crystal & system & theory & remark & result \\
\hline
rock salt-type GaN:Zn,Hf (8.33% Zn, 8.33% Hf, relative to all cations) & 0 GPa, Ga$_{40}$Zn$_{4}$Hf$_{4}$N$_{48}$ quasirandom supercell, single configuration & DFT-PBEsol & the same calculation in r2SCAN+rVV10 missed its lab check & energy above the wurtzite phase 663.8 meV per formula unit \\
MeSO3H adsorbed on amorphous SiO2 with 4.1 F per nm² & coverage 0.69 per nm², intact & rev-vdW-DF2//r2SCAN+rVV10 & not checked against measurements; one small patch, and a learned potential made the glass; the surface is metastable, as it has a lower form & adsorption energy, defined as E(adsorbate/surface) − E(surface) − E(free adsorbate) -0.60 eV \\
amorphous InGaZnO_x (In/Ga/Zn molar ratio 10/1/1) & O atom (bonded to 3 In; 2.86 Å from the defect) at an O vacancy holding one H (charge -1; as H on metal; the missing O was bonded to 4 In; nearest metals In at 2.2 Å, In at 2.4 Å, In at 2.5 Å, In at 2.6 Å and In at 2.6 Å) & DFT-r2SCAN & such values missed their lab check; a learned potential made the glass; it may ionize in a larger cell; metals trap two of the electrons, and in HSE06 such forms are almost never as stable as charge +1 & ¹⁷O NMR quadrupolar coupling parameter C_Q 5.01 MHz; electric field gradient asymmetry parameter 0.39 \\
reaction CO2* → CO* + O* on Si-terminated CoSi2(111) precovered with 3.6 CO per nm² & slab cell with a surface area of 1.12 nm² & r2SCAN+rVV10//rev-vdW-DF2 & not checked against measurements & reaction energy E$_{rxn}$, non-interacting separate adsorbates 0.65 eV \\